| Formula | Space group | Case | Functional | Remark | Result |
|---|---|---|---|---|---|
| Ni2Si | #62 | S at a vacancy trap on the Ni sublattice, energetically most favorable Ni site | RPBE on rescaled r2SCAN geometries | not checked against measurements; the small cell strains the interstitial, raising its energy; includes the vacancy's move to another kind of site | base-10 logarithm of the number of vacancies per host atom needed to bind half of the sulfur atoms at 100 °C -27.2; base-10 logarithm of the number of vacancies per host atom needed to bind half of the sulfur atoms at 400 °C -15.3; base-10 logarithm of the number of vacancies per host atom needed to bind half of the sulfur atoms at 800 °C -9.7 |
| (2×1)-reconstructed Si(100) surface with one Si–OH and one Si–H per dimer, all Si–OH on the same side of the row | - | Cl atom (bonded to Si; one of 2 alike) of intact adsorbed SiCl2, adsorbed at an areal density of 0.85/nm² | r2SCAN ΔSCF on r2SCAN+rVV10 geometries | its lab check passed, but had no case like this; the surface is metastable, as it has a lower form; at best metastable, as a reacted form is lower | EB(Cl 2p3/2) (adsorbate-free surface E_vac = 0, calibrated to one experimental line) 203.26 eV |
| monoclinic HfO2 | P21/c | S on O's site next to Zr on Hf's site, charge 0, on the O site with 3 Hf at 2.04 to 2.14 Å, atom: Zr with 6 O at 2.04 to 2.28 Å and 1 S at 2.55 Å, part of the defect | r2SCAN meta-GGA | - | ground-state q_Bader(Zr) 2.59 e |
| amorphous GaZnO_x (Ga/Zn = 1/1) | - | O atom (neighbours Ga at 1.87 Å (which has 4 O), Ga at 1.93 Å (3 O), Zn at 2.10 Å (4 O); 2.94 Å from the defect) at an O vacancy (charge 0; the missing O was bonded to 2 Ga and 1 Zn; nearest metals Ga at 1.2 Å, Ga at 1.6 Å, Zn at 2.1 Å, Zn at 2.8 Å and Ga at 3.2 Å) | r2SCAN ΔSCF | not checked against measurements; a learned potential made the glass | O 1s core-level shift (CLS) from the mean O binding energy in the pristine film 0.00 eV |